Calculated properties

r²SCAN with HSE06 band edges gives the Cu interstitial in tetragonal BaTiO<sub>3</sub> (remark: the perfect host is probably unstable at 0 K; a further charge may be stable; a lower state may be missing) a q<sub>max</sub> (stable charge states) of 3 e and a lowest stable charge state of 0.00 e. hybrid DFT (HSE06) gives interstitial Ta in zinc-blende GaAs (space group F-43m) (remark: a lower state may be missing; this method missed its lab check) a q<sub>max</sub> (stable charge states) of 2 e and a lowest stable charge state of 0.00 e. r²SCAN with HSE06 band edges predicts that a Mg substitutional on Hf in monoclinic HfO<sub>2</sub> (space group P2<sub>1</sub>/c, #14) (remark: a further charge may be stable) has a q<sub>max</sub> (stable charge states) of 0.00 e and a lowest stable charge state of -2 e. hybrid DFT (HSE06) predicts that interstitial O in YAl3N4 (space group Cm) (an ordered alloy) (remark: a lower state may be missing; a further charge may be stable; this method missed its lab check) has a q<sub>max</sub> (stable charge states) of 0.00 e and a lowest stable charge state of -2 e. hybrid DFT (HSE06) predicts that interstitial As in Pb2ZrTiO6 (space group R3m) (remark: a lower state may be missing; a further charge may be stable; this method missed its lab check) has a q<sub>max</sub> (stable charge states) of 5 e. r²SCAN+rVV10 with HSE06 band edges predicts that a Sb substitutional on Se in 2H-WSe<sub>2</sub> (remark: this method missed its lab check) has a q<sub>max</sub> (stable charge states) of 0.00 e and a lowest stable charge state of -1 e. hybrid DFT (HSE06) gives a N substitutional on Se in cristobalite-like GeSe<sub>2</sub> (space group I-42d, #122) (remark: a lower state may be missing; a further charge may be stable; not checked against measurements) a q<sub>max</sub> (stable charge states) of 1 e and a lowest stable charge state of -1 e. hybrid DFT (HSE06) predicts that Pd on Al's site in zinc-blende AlAs (space group F-43m) has a q<sub>max</sub> (stable charge states) of 1 e and a lowest stable charge state of -2 e. DD-RSH-CAM gives a N substitutional on Se in GeAsSe (space group Pnna, #52) (remark: this method missed its lab check) a q<sub>max</sub> (stable charge states) of 1 e and a lowest stable charge state of -1 e. hybrid DFT (HSE06) gives a B substitutional on Se in 2H-MoSe<sub>2</sub> a q<sub>max</sub> (stable charge states) of 0.00 e and a lowest stable charge state of -1 e. r²SCAN+rVV10 with HSE06 band edges gives the N interstitial in zinc blende InAs (space group F-43m, #216) (remark: a lower state may be missing; this method missed its lab check) a q<sub>max</sub> (stable charge states) of 1 e and a lowest stable charge state of 0.00 e. r²SCAN with HSE06 band edges predicts that a Mg substitutional on Li in ferroelectric LiNbO<sub>3</sub> (space group R3c, #161) (remark: a further charge may be stable; this method missed its lab check) has a q<sub>max</sub> (stable charge states) of 1 e and a lowest stable charge state of 0.00 e.